At the DFT (r2SCAN) level, Sn substituting for Al (site 2 of 3) in In2Al3P3As2 (Imm2) (1 in 15) shows a ΔE_sub of 2.27 eV.

According to DFT (r2SCAN), hexagonal WC (#187) has a density of states within about 0.4 eV of the Fermi energy of 0.142 states/eV per atom.

According to vdW-DF-C09, the (010) surface of ZrMnGe (Pnma) (5.6 Å film) has a net magnetization of 0.74 μB/atom.

At the PET-OMAD-S (machine-learned potential) level, the point defect Te(As) in monoclinic Mg2Si2P3As (#5) (1 of 8 replaced) shows a ΔE_sub of 0.23 eV.

According to DFT (PBEsol), a slab cut parallel to the (010) plane of Mn5Fe (thickness t ≈ 11 Å) (remark: doubtful) has a net magnetization of 0.47 μB/atom.

According to r2SCAN+rVV10, a vanadium-for-scandium substitution in rock-salt ScSe (#225) (1 of 16 replaced) has a density of states within about 0.4 eV of the Fermi energy of 0.589 states/eV per atom, a spin polarization near the Fermi level of 2.88 %, a net μ_spin per cell of 2.867 Bohr magnetons and a largest atomic spin magnetic moment of 2.614 Bohr magnetons.

According to hybrid DFT (HSE06), NaTl2MnCl6 (I4/m) has a calculated widest DOS gap near the Fermi level E_F of 1.804 eV, a calculated HOMO-LUMO energy gap ΔE_HL of 1.722 eV and a largest atomic spin magnetic moment of 3.825 Bohr magnetons.

At the SevenNet-0 (machine-learned potential) level, tetragonal Ti2MnFe (#123) shows a cell volume per atom of 12.9 Å³ per atom.

At the PBEsol+DMFT level, rhombohedral Na2MnTeO6 (#146) shows a largest local d moment surviving at long times in the paramagnet of 2.979 Bohr magnetons and a highest instantaneous on-site magnetic moment of the d electrons of 3.181 Bohr magnetons.

According to DFT (r2SCAN), monoclinic HfZrW2C4(010) surface (#12) (film 7.9 angstroms in thickness) has an avg. NN distance r_NN of 2.109 Å, a slab thickness between the outermost nuclei of 6.406 Å and a closest atom–atom distance of 1.998 Å.

At the SOGGA level, hexagonal Y2AuCuSi2 (#187) shows a density of states within about 0.2 eV of the Fermi energy of 0.484 states/eV per atom.

According to EAM (force field), tetragonal AgCu4 (#129) has a cell volume per atom of 12.9 Å³ per atom.

At the r2SCAN+D3(BJ) level, the neutral point defect V(Te) in trigonal HfTiSe2Te2 (#164) (supercell of 54 atoms) shows a density of states within about 0.4 eV of the Fermi energy of 0.502 states/eV per atom.

At the DFT (r2SCAN) level, the point defect Sr(Ba) (10-fold site) in monoclinic BaHBr2 (#10) (1 of 8 replaced) shows a ΔE_sub of 0.47 eV.

At the DFT (r2SCAN) level, a neutral Ge vacancy (next to 2 Ge, 2 Mo, 3 Si and 3 W) in W2MoGe3Si3 (Cm) (27-atom cell) shows a density of states within about 0.4 eV of the Fermi energy of 0.326 states/eV per atom.

According to BEEF-vdW, tetragonal Fe4Pt4Ni (#139) has a net magnetization of 1.49 μB/atom.

At the hybrid DFT (HSE06) level, the neutral point defect O(i) in orthorhombic Sn3SiO8 (#71) (36-atom simulation cell, with respect to the elemental phases) (remark: doubtful: it includes the strain energy of another functional's geometry) shows an energy of formation of 2.32 eV.

At the DFT-LDA level, MgNb2Ir3 (P4/mmm) shows a density of states within about 0.4 eV of the Fermi energy of 0.732 states/eV per atom.

According to r2SCAN+rVV10, the point defect Y(Lu) in M'-type LuTaO4 (1 of 4 replaced) (remark: doubtful: it includes the strain energy of another functional's geometry) has a ΔE_sub of -0.20 eV.

At the hybrid DFT (HSE06) level, the neutral point defect V(Ba) (12-fold site) in tetragonal Ba2Sr2Cu (#123) (supercell of 30 atoms) shows a density of states within about 0.4 eV of the Fermi energy of 0.895 states/eV per atom.

At the vdW-DF2 level, a neutral Mg vacancy (next to 10 Mg and 2 Nb) in Mg14NbBi (P-6m2) (48-atom cell, from the pure elements) (remark: doubtful: it includes the strain energy of another functional's geometry) shows an energy of formation of 0.98 eV.

According to DFT (PBEsol), a neutral potassium-on-rubidium antisite defect in Ag3KRb2Sb2 (R-3m) (32-atom supercell, elemental reference states) has an energy of formation of -0.07 eV.

According to optB88-vdW, the (100) surface of GaAlSb2 (Pca21) (15.0 Å film) (remark: doubtful: it includes the strain energy of another functional's geometry) has a surface energy γ of 0.60 J/m².

According to BEEF-vdW, tetragonal Ir2RhGa4 (#139) has a density of states within about 0.4 eV of the Fermi energy of 0.442 states/eV per atom.